First-principles data

Compound	Symmetry	System	Theory	Cleavage energy Ecl [J m⁻²]
monoclinic ordered Hf0.4Zr0.6S2	#12	atomically thin sheet, 2 layers	PET-OMAD-S+D3(BJ) (machine-learned potential)	0.71
rhombohedral HfZrTiS6	#146	atomically thin sheet, 1 layer	PET-MAD-S 1.6+D3(BJ) (machine-learned potential)	0.38
monoclinic ordered InSe0.5S0.5	#6	atomically thin sheet, 2 layers	r2SCAN+D3(BJ)	0.26
monoclinic ordered Bi2S1.5Se1.5	#12	atomically thin sheet, 1 layer	PBE+D3(BJ)	0.37
orthorhombic ordered Zr0.75Ti0.25Se2	#25	atomically thin sheet, 1 layer	PBE+D3(BJ)	0.42
GeP	C2/m	sheet, 1 layer	PET-OMat-S+D3(BJ) (machine-learned potential)	0.40
BiSb5Se3Te6	Cm	sheet, 2 layers	r2SCAN+rVV10	0.30
hexagonal NbSSe	#186	atomically thin sheet, 4 layers	PBE+D3(BJ)	0.56